Calculated properties

HSE run on InGaZnO4 (P2/m), vacancy of O, with its cations ordered, on the O site with 1 Ga + 3 In neighbours at a mean 2.15 Å, net spin 0 μB at charge +2 and 1 μB at charge +1, in a metastable form at charge +1 (remark: one charge is never the lowest (negative U); from an extrapolated curve; such values missed their lab check) finished: relaxation energy in charge state +1, from the equilibrium geometry of charge state +2 = 0.71 eV, dimensionless Huang–Rhys coupling constant S for the defect relaxing in charge state +1 from its charge +2 geometry = 29